Simulation summary

Crystal & Symmetry & System & Functional & Result \\
\hline
BeLiAs & #129 & (100) surface, 11.3 Å thick & PBE & surface energy σ 0.57 J/m2 \\
AgAu & #166 & - & PBE & mean density of states in a window of roughly ±0.4 eV centred on E$_{F}$ 0.282 states/eV per atom \\
Al$_{6}$SiGe & #187 & - & PW91 & mean density of states in a window of roughly ±0.4 eV centred on E$_{F}$ 0.438 states/eV per atom \\
alpha-Ti & P63/mmc & Mo substituting for Ti, under +1.6% of biaxial strain in the (0001) plane, 1 in 36 & PBEsol & mean density of states in a window of roughly ±0.4 eV centred on E$_{F}$ 1.266 states/eV per atom \\